Simulation summary

1. Rh(CH2CHCH2)(CO)2* → Rh(CH2CHCH2)(CO)* + CO* on NH-precovered Rh(211) (7.5 NH/nm²), surface cell area 1.07 nm²: harmonic transition-state theory on RPBE//rev-vdW-DF2 (remark: the layer rearranges into a higher form than its reference, and a lower one may exist; an earlier saddle may be higher; may be too fast, as any rise to the separated fragments isn't counted) log10 of the forward rate constant in s⁻¹ at 200 °C 12.3, log10 of the forward rate constant in s⁻¹ at 300 °C 12.4, log10 of the forward rate constant in s⁻¹ at 400 °C 12.4, log10 γ (reaction probability per gas-phase collision with the surface, no blocking by the layer, 300 °C) -7.7
2. the reaction AlH(CH3)2* → Al(CH3)2* + H* on Al/Ir-terminated IrAl(110) precovered with 2.9 CH2CHCH2 per nm², 1.02 nm² cell: harmonic transition-state theory on r2SCAN+rVV10//rev-vdW-DF2 (remark: the same calculation in rev-vdW-DF2 missed its lab check on clean surfaces' barriers; an earlier saddle may be higher) log10 of the forward rate constant in s⁻¹ at 200 °C 0.1, log10 of the forward rate constant in s⁻¹ at 300 °C 2.4, log10 of the forward rate constant in s⁻¹ at 400 °C 4.0, lg(k_rev/s⁻¹) at 300 °C, site-normalised, unit coverages 1.5, log10 γ (reaction probability per gas-phase collision with the surface, no blocking by the layer, 300 °C) 0.0
3. surface reaction SiHCl3_ad → SiCl3_ad + H_ad on Si-terminated Mo3Si(110) in the presence of 11.8 coadsorbed N per nm², surface cell area 1.35 nm²: harmonic transition-state theory on rev-vdW-DF2 (remark: this method missed its lab check on clean surfaces' barriers; the surface itself rearranges; the layer rearranges into a lower form than its reference; the layer has a lower arrangement that the search missed; counts from the reactant's rearranged layer; may include a further rebuilding of the surface) log10 of the forward rate constant in s⁻¹ at 200 °C 7.1, log10 of the forward rate constant in s⁻¹ at 300 °C 8.0, log10 of the forward rate constant in s⁻¹ at 400 °C 8.6
4. the reaction Ru(CH2CHCHCH2)(PhEt)* → Ru(CH2CHCHCH2)* + PhEt* on Ru(10-15) precovered with 5.9 CO per nm², 1.69 nm² cell, PhEt: ethylbenzene: harmonic transition-state theory on RPBE//rev-vdW-DF2 (remark: an adsorbed state may be short-lived; the saddle is mainly another motion than the bond's breaking; may be too fast, as any rise to the separated fragments isn't counted) log10 of the forward rate constant in s⁻¹ at 200 °C 10.5, log10 of the forward rate constant in s⁻¹ at 300 °C 10.7, log10 of the forward rate constant in s⁻¹ at 400 °C 10.9
5. surface reaction Si3H8_ad → SiH3SiHSiH3_ad + H_ad on Si-terminated NbSi2(10-12) in the presence of 9.1 coadsorbed Cl per nm², surface cell area 1.53 nm²: harmonic transition-state theory on r2SCAN+rVV10//rev-vdW-DF2 (remark: the same calculation in rev-vdW-DF2 missed its lab check on clean surfaces' barriers; the surface itself rearranges; an adsorbed state may be short-lived; it may split as it lands; the layer has a lower arrangement that the search missed; the barrier may be too high, as the path starts above the reactants' lowest state; the layer rearranges into a higher form than its reference, and a lower one may exist; the search may have missed a lower arrangement of the layer; may include a further rebuilding of the surface) log10 of the forward rate constant in s⁻¹ at 200 °C -10.8, log10 of the forward rate constant in s⁻¹ at 300 °C -6.9, log10 of the forward rate constant in s⁻¹ at 400 °C -4.1
6. surface step SiIOC(CH3)(CHC(CH3)(O))* → I* + SiOC(CH3)(CHC(CH3)(O))* on Ni/Si-terminated NiSi (010) (cell setting b < a < c): harmonic transition-state theory on optB88-vdW//rev-vdW-DF2 (remark: the same calculation in rev-vdW-DF2 missed its lab check on barriers; the saddle has no imaginary mode on a rigid slab) log10 of the forward rate constant in s⁻¹ at 200 °C 5.7, log10 of the forward rate constant in s⁻¹ at 300 °C 7.0, log10 of the forward rate constant in s⁻¹ at 400 °C 7.9, lg(k_rev/s⁻¹) at 300 °C, site-normalised, unit coverages 6.2
7. the reaction cyclo[CCHCH2CH2CHCHCH2CH]* → cyclo[CCH2CH2CHCCHCH2CH]* + H* on Pt(111): harmonic transition-state theory on RPBE//rev-vdW-DF2 log10 of the forward rate constant in s⁻¹ at 200 °C 7.0, log10 of the forward rate constant in s⁻¹ at 300 °C 8.0, log10 of the forward rate constant in s⁻¹ at 400 °C 8.7, lg(k_rev/s⁻¹) at 300 °C, site-normalised, unit coverages 5.8
8. the reaction Al(N(CH3)2)(CH3O)* → Al(N(CH3)2)* + CH3O* on Al-terminated D023-ZrAl3(110): harmonic transition-state theory on RPBE//rev-vdW-DF2 log10 of the forward rate constant in s⁻¹ at 200 °C 5.3, log10 of the forward rate constant in s⁻¹ at 300 °C 6.7, log10 of the forward rate constant in s⁻¹ at 400 °C 7.7, lg(k_rev/s⁻¹) at 300 °C, site-normalised, unit coverages 8.3
9. N2H4(ads) → NH2NH(ads) + H(ads) on Mo(110) at an I precoverage of 6.2 nm⁻², surface cell area 1.12 nm²: harmonic transition-state theory on optB88-vdW//rev-vdW-DF2 (remark: the same calculation in rev-vdW-DF2 missed its lab check on clean surfaces' barriers) log10 of the forward rate constant in s⁻¹ at 200 °C 6.0, log10 of the forward rate constant in s⁻¹ at 300 °C 7.3, log10 of the forward rate constant in s⁻¹ at 400 °C 8.1, lg(k_rev/s⁻¹) at 300 °C, site-normalised, unit coverages -1.5
10. surface step BHOC(CF3)(CHC(CF3)(O))* → BOC(CF3)(CHC(CF3)(O))* + H* on the Ir(100) surface: harmonic transition-state theory on rev-vdW-DF2 (remark: this method missed its lab check on barriers; the saddle is mainly another motion than the bond's breaking) log10 of the forward rate constant in s⁻¹ at 200 °C 11.8, log10 of the forward rate constant in s⁻¹ at 300 °C 11.9, log10 of the forward rate constant in s⁻¹ at 400 °C 12.1, lg(k_rev/s⁻¹) at 300 °C, site-normalised, unit coverages 3.7
11. surface reaction CH3CH2CCH_ads → CH3CH2CC_ads + H_ads on CoSi2(110), Co/Si termination: harmonic transition-state theory on optB88-vdW//rev-vdW-DF2 (remark: the same calculation in rev-vdW-DF2 missed its lab check on barriers) log10 of the forward rate constant in s⁻¹ at 200 °C -4.3, log10 of the forward rate constant in s⁻¹ at 300 °C -1.2, log10 of the forward rate constant in s⁻¹ at 400 °C 1.0, lg(k_rev/s⁻¹) at 300 °C, site-normalised, unit coverages 5.7, log10 of the probability of reaction per surface impingement from the gas at 300 °C 0.0
12. reaction SiH3N(CH3)2* → N(CH3)2* + SiH3* on Si-terminated tetragonal MoSi2(112) precovered with 3.6 (Cp) per nm², surface cell area 1.65 nm²: harmonic transition-state theory on optB88-vdW//rev-vdW-DF2 (remark: the same calculation in rev-vdW-DF2 missed its lab check on clean surfaces' barriers; the layer rearranges into a higher form than its reference, and a lower one may exist; the search may have missed a lower arrangement of the layer; may be too fast, as any rise to the separated fragments isn't counted) log10 of the forward rate constant in s⁻¹ at 200 °C -5.9, log10 of the forward rate constant in s⁻¹ at 300 °C -3.1, log10 of the forward rate constant in s⁻¹ at 400 °C -1.1, log10 γ (reaction probability per gas-phase collision with the surface, no blocking by the layer, 300 °C) -15.2
13. the reaction cyclo[CH(SiCl3)CHCHCHCH]* → (Cp)* + SiCl3* on Si/Ti-terminated C54-TiSi2(131) (axes a < b < c): harmonic transition-state theory on RPBE//rev-vdW-DF2 log10 of the forward rate constant in s⁻¹ at 200 °C 10.1, log10 of the forward rate constant in s⁻¹ at 300 °C 10.7, log10 of the forward rate constant in s⁻¹ at 400 °C 11.1, lg(k_rev/s⁻¹) at 300 °C, site-normalised, unit coverages -7.6, log10 of the probability of reaction per surface impingement from the gas at 300 °C -6.6
14. W(CO)3* dissociation into W(CO)2* and CO* on W(110): harmonic transition-state theory on optB88-vdW//rev-vdW-DF2 (remark: the same calculation in rev-vdW-DF2 missed its lab check on barriers; only an estimate, as no saddle converged) log10 of the forward rate constant in s⁻¹ at 200 °C 7.6, log10 of the forward rate constant in s⁻¹ at 300 °C 8.6, log10 of the forward rate constant in s⁻¹ at 400 °C 9.3, lg(k_rev/s⁻¹) at 300 °C, site-normalised, unit coverages 7.1
15. surface reaction H2O_ads → OH_ads + H_ads on RuAl(110), Al/Ru termination: harmonic transition-state theory on optB88-vdW//rev-vdW-DF2 (remark: the same calculation in rev-vdW-DF2 missed its lab check on barriers) log10 of the forward rate constant in s⁻¹ at 200 °C 8.0, log10 of the forward rate constant in s⁻¹ at 300 °C 8.7, log10 of the forward rate constant in s⁻¹ at 400 °C 9.2, lg(k_rev/s⁻¹) at 300 °C, site-normalised, unit coverages 0.6, log10 of the probability of reaction per surface impingement from the gas at 300 °C -1.9
16. SiIOCH3* → CH3O* + SiI* on the Si-terminated ZrSi2(021) surface (c < a < b): harmonic transition-state theory on rev-vdW-DF2 (remark: this method missed its lab check on barriers) log10 of the forward rate constant in s⁻¹ at 200 °C 6.3, log10 of the forward rate constant in s⁻¹ at 300 °C 7.3, log10 of the forward rate constant in s⁻¹ at 400 °C 8.0, lg(k_rev/s⁻¹) at 300 °C, site-normalised, unit coverages 0.7
17. the reaction AlH(CH3)* → AlH* + CH3* on Al-terminated Ni2Al3(10-11): harmonic transition-state theory on RPBE//rev-vdW-DF2 log10 of the forward rate constant in s⁻¹ at 200 °C 4.5, log10 of the forward rate constant in s⁻¹ at 300 °C 5.8, log10 of the forward rate constant in s⁻¹ at 400 °C 6.7, lg(k_rev/s⁻¹) at 300 °C, site-normalised, unit coverages 5.9
18. the reaction Ti(CH3)Cl3* → Ti(CH3)Cl2* + Cl* on Si/Ti-terminated Ti5Si3(0001): harmonic transition-state theory on optB88-vdW//rev-vdW-DF2 (remark: the same calculation in rev-vdW-DF2 missed its lab check on barriers; the program warned about an electronic state; it probably has a faster way to split) log10 of the forward rate constant in s⁻¹ at 200 °C 11.5, log10 of the forward rate constant in s⁻¹ at 300 °C 11.7, log10 of the forward rate constant in s⁻¹ at 400 °C 11.9, lg(k_rev/s⁻¹) at 300 °C, site-normalised, unit coverages -4.7, log10 of the probability of reaction per surface impingement from the gas at 300 °C 0.0
19. the reaction Cu(hfac)(vtms)* → Cu(vtms)* + hfac* on Al-terminated θ-CuAl2(001) precovered with 1.6 hfac per nm², 1.83 nm² cell, hfac: hexafluoroacetylacetonate, vtms: vinyltrimethylsilane, SiC5H12: harmonic transition-state theory on RPBE//rev-vdW-DF2 (remark: the surface itself rearranges; the layer rearranges into a higher form than its reference, and a lower one may exist; may be too fast, as any rise to the separated fragments isn't counted; the reactant is unbound in this method, so this means little) log10 of the forward rate constant in s⁻¹ at 200 °C 3.3, log10 of the forward rate constant in s⁻¹ at 300 °C 5.0, log10 of the forward rate constant in s⁻¹ at 400 °C 6.3
20. the reaction AlH3(N(CH3)3)* → AlH3* + N(CH3)3* on Al/Ni-terminated NiAl(110) precovered with 3.0 (EtCp) per nm², 1.64 nm² cell: harmonic transition-state theory on optB88-vdW//rev-vdW-DF2 (remark: the same calculation in rev-vdW-DF2 missed its lab check on clean surfaces' barriers; the layer rearranges into a higher form than its reference, and a lower one may exist; only an estimate, as no saddle converged; may be too fast, as any rise to the separated fragments isn't counted) log10 of the forward rate constant in s⁻¹ at 200 °C 4.1, log10 of the forward rate constant in s⁻¹ at 300 °C 5.4, log10 of the forward rate constant in s⁻¹ at 400 °C 6.4
21. ScBr3* + H* ⟶ ScBr2* + HBr* on the mixed Sc-Si termination of ScSi(010) with axes c < a < b: harmonic transition-state theory on RPBE//rev-vdW-DF2 (remark: the path's real top is probably higher; probably too high; only an estimate, as no saddle converged) 200 °C forward rate constant per site at unit coverages, log10(k/s⁻¹) -17.8, 300 °C forward rate constant per site at unit coverages, log10(k/s⁻¹) -12.1, 400 °C forward rate constant per site at unit coverages, log10(k/s⁻¹) -8.1
22. reaction Hf(NH2)(Cp)* → Hf(Cp)* + NH2* on Hf/N-terminated HfN(100): harmonic transition-state theory on optB88-vdW//rev-vdW-DF2 (remark: the same calculation in rev-vdW-DF2 missed its lab check on barriers) log10 of the forward rate constant in s⁻¹ at 200 °C -2.3, log10 of the forward rate constant in s⁻¹ at 300 °C 0.3, log10 of the forward rate constant in s⁻¹ at 400 °C 2.2, lg(k_rev/s⁻¹) at 300 °C, site-normalised, unit coverages 10.7
23. Co(CO)(NO)* → Co(NO)* + CO* on O-precovered (11.0 nm⁻²) Al/Co-terminated CoAl(110), surface cell area 0.91 nm²: harmonic transition-state theory on rev-vdW-DF2 (remark: this method missed its lab check on clean surfaces' barriers; the surface itself rearranges; the program warned about an electronic state) log10 of the forward rate constant in s⁻¹ at 200 °C 8.0, log10 of the forward rate constant in s⁻¹ at 300 °C 9.0, log10 of the forward rate constant in s⁻¹ at 400 °C 9.7
24. the reaction SiHI2* → SiI2* + H* on Ru/Si-terminated CsCl-type RuSi(110) precovered with 10.3 Si per nm², 0.97 nm² cell: harmonic transition-state theory on RPBE//rev-vdW-DF2 (remark: the saddle has no imaginary mode on a rigid slab; the barrier may be too low, as DFT didn't follow the whole path) log10 of the forward rate constant in s⁻¹ at 200 °C 2.2, log10 of the forward rate constant in s⁻¹ at 300 °C 4.0, log10 of the forward rate constant in s⁻¹ at 400 °C 5.2, lg(k_rev/s⁻¹) at 300 °C, site-normalised, unit coverages -2.0
25. formation of Mo(NH2)Cl4* and HCl* from Mo(HCl)(NH2)Cl4* on the Mo/N-terminated (001) facet of β-phase Mo2N: harmonic transition-state theory on r2SCAN+rVV10//rev-vdW-DF2 (remark: the same calculation in rev-vdW-DF2 missed its lab check on barriers; may include the slab's own magnetism) log10 of the forward rate constant in s⁻¹ at 200 °C 12.3, log10 of the forward rate constant in s⁻¹ at 300 °C 12.4, log10 of the forward rate constant in s⁻¹ at 400 °C 12.4, lg(k_rev/s⁻¹) at 300 °C, site-normalised, unit coverages -4.9
26. splitting of adsorbed SiF2I into adsorbed SiFI and one fluorine adatom on the silicon-terminated (210) face of HfSi (axis lengths b < c < a): harmonic transition-state theory on rev-vdW-DF2 (remark: this method missed its lab check on barriers) log10 of the forward rate constant in s⁻¹ at 200 °C 9.6, log10 of the forward rate constant in s⁻¹ at 300 °C 10.2, log10 of the forward rate constant in s⁻¹ at 400 °C 10.7, lg(k_rev/s⁻¹) at 300 °C, site-normalised, unit coverages 10.0
27. reaction AlH(hfac)* → Al(hfac)* + H* on Cu(111), hfac: hexafluoroacetylacetonate: harmonic transition-state theory on optB88-vdW//rev-vdW-DF2 (remark: the same calculation in rev-vdW-DF2 missed its lab check on barriers) log10 of the forward rate constant in s⁻¹ at 200 °C 11.2, log10 of the forward rate constant in s⁻¹ at 300 °C 11.6, log10 of the forward rate constant in s⁻¹ at 400 °C 11.9, lg(k_rev/s⁻¹) at 300 °C, site-normalised, unit coverages 11.4
28. the reaction TaH(Cp)* → TaH* + (Cp)* on N-terminated ε-TaN(10-11): harmonic transition-state theory on optB88-vdW//rev-vdW-DF2 (remark: the same calculation in rev-vdW-DF2 missed its lab check on barriers; a much lower path may exist; only an estimate, as no saddle converged) log10 of the forward rate constant in s⁻¹ at 200 °C -9.1, log10 of the forward rate constant in s⁻¹ at 300 °C -5.2, log10 of the forward rate constant in s⁻¹ at 400 °C -2.5, lg(k_rev/s⁻¹) at 300 °C, site-normalised, unit coverages 4.9
29. reaction Sc(MeCp)3* + H* → Sc(MeCp)2* + MeCpH* on Al/Sc-terminated Al3Sc(111) precovered with 6.9 H per nm², 2.03 nm² cell, MeCpH: 1-methylcyclopentadiene: harmonic transition-state theory on optB88-vdW//rev-vdW-DF2 (remark: the same calculation in rev-vdW-DF2 missed its lab check on clean surfaces' barriers; the surface itself rearranges; the layer rearranges into a higher form than its reference, and a lower one may exist; the search may have missed a lower arrangement of the layer; the path may rise further; the barrier may be too low, as DFT didn't follow the whole path; only an estimate, as no saddle converged; may be too fast, as any rise to the separated fragments isn't counted) 200 °C forward rate constant per site at unit coverages, log10(k/s⁻¹) -2.4, 300 °C forward rate constant per site at unit coverages, log10(k/s⁻¹) 0.5, 400 °C forward rate constant per site at unit coverages, log10(k/s⁻¹) 2.5